Computed values

crystal, symmetry, method, result
SrLaMg6, #38, r2SCAN meta-GGA, nearest neighbours (Mg–Mg) 3.12 Å; nearest neighbours (La–Mg) 3.42 Å; nearest neighbours (Sr–Mg) 3.47 Å
Na2ZnCoF7, #74, r2SCAN+U, nearest neighbours (Co–F) 1.92 Å; nearest neighbours (Zn–F) 1.96 Å; nearest neighbours (Na–F) 2.21 Å